Calculated properties

Task: estimate the DD-RSH-CAM result for F on Se's site in In2Se3 (space group Cc) (site 4a at 0.12 0.42 0.35) (remark: further charges may be stable).
Answer: transition level (1+/1-) above Ev 1.68 eV and transition level (1+/1-) below Ec 0.14 eV